Computed values

ZB InP, Cd replacing In next to P on the In site (CdIn–PIn), charge +1, Cs symmetry, local vibrational mode: the 6th highest of 9 found about its light atoms, mostly of atoms other than the defect's P, in a phonon gap / DFT (r2SCAN) (remark: further local modes may be missing) / proportion of the vibrational mode's kinetic energy localised on one phosphorus atom 2.23 Å from the defect's phosphorus: 0.53 / mode kinetic energy fraction on the largest contributor of the 3 P neighbors 2.27 Å from the defect's P: 0.18 / 2nd largest fractional contribution to the kinetic energy of the mode among the 3 phosphorus atoms 2.27 Å from the defect's phosphorus atom: 0.10 / mode kinetic energy fraction on the 3rd largest contributor of the 3 P neighbours 2.27 Å from the defect's P: 0.09
hexagonal La2O3 (P-3m1), Si replacing La (SiLa), charge +1, nearly C3v symmetry, local vibrational mode: the 2nd highest of 3, mostly of atoms other than the defect's Si / DFT (r2SCAN) / normalized kinetic energy distribution (KED) weight in the mode for a neighboring O atom 1.68 Å away from the defect's Si: 0.48 / proportion of the vibrational mode's kinetic energy carried by an O neighbour 1.65 Å away from the Si of the defect (greatest share of 3 such neighbours): 0.15 / fractional contribution to the mode's kinetic energy from the 2nd largest contributor of 3 oxygen atoms 1.65 Å from the defect's silicon: 0.15 / fraction of the mode's kinetic energy on an O atom 1.65 Å from the defect's Si (3rd largest fraction among 3 such atoms): 0.15 / fractional contribution of the defect's silicon atom to the kinetic energy of the mode: 0.06